First-principles data

When the magnesium-yttrium pair (Mg_Al–Y_Al) in AlN (charge 0, spin 1/2, about Cs symmetry, nucleus: N with 3 Al at 1.85 to 1.88 Å and 1 Y at 2.14 Å, 3.7 Å from the atom with the most spin, mean of 2 alike) is calculated with PBEsol on HSE06 geometries, the ¹⁴N Fermi contact hyperfine constant is 0.75 MHz, the axial part b of the ¹⁴N hyperfine interaction (A∥ = a_iso + 2b) is 2.16 MHz, the C_Q(¹⁴N) is -0.88 MHz and the Voronoi spin population of the atom is 0.045 electrons. We ran HSE06 on the beryllium-beryllium pair (Be_B–Be_B) in h-BN (P63/mmc, no. 194) (at the measured lattice, charge +1, spin 3/2, about C1 symmetry, nucleus: N with 2 B at 1.42 to 1.44 Å and 1 Be at 1.57 Å, 2.75 Å from the atom with the most spin) and found that its ¹⁴N Fermi contact hyperfine constant is 3.56 MHz, its axial part b of the ¹⁴N hyperfine interaction (A∥ = a_iso + 2b) is 5.67 MHz, its C_Q(¹⁴N) is 3.60 MHz, its η is 0.75, its Voronoi spin population of the atom is 0.344 electrons and its s-projected spin magnetization within the atom's PAW sphere is 0.008 electrons.